Computed values

amorphous SiO₂ surface bearing 4.1 OH per square nanometer, etch step (*O)Si(OH)3 + H2O(g) → *OH + Si(OH)4(g) (H2O breaking the last Si-O back bond; once the site has reacted with 2 H2O), Si site with initial Si-O bond lengths of 1.62, 1.63, 1.63 and 1.63 Å, cleavage of the 1.63 Å bond, 1.45 nm² surface cell | r²SCAN+rVV10 (remark: one patch of a glass that a learned potential made; one site of one small amorphous model; the surface is metastable, as it has a lower form) | length of the new O-H bond in the product: 0.97 Å